Calculated properties

Zn4Se3Te (I-42m) | PBEsol (remark: doubtful) | low-frequency dielectric constant 11
ScBr3 (Pm-3m) | PBEsol | low-frequency dielectric constant 33
BaAl2S4 (I422) | SG4 | low-frequency dielectric constant 9
AgTl2GaF6 (P-3m1) | PBEsol | low-frequency dielectric constant 18
In2TeS5 (P1) | PBEsol | low-frequency dielectric constant 16
Cd2Zr3O8 (C2/m), -2.4% uniaxial strain along [001], other dimensions held | PBEsol | low-frequency dielectric constant 18
SrAl2O4 (Pnma), external pressure of 10 GPa | r2SCAN | low-frequency dielectric constant 11
MgGaAlSeSTe2 (P1), +1.5% biaxial strain in the (010) plane, other dimensions held | PBEsol | low-frequency dielectric constant 10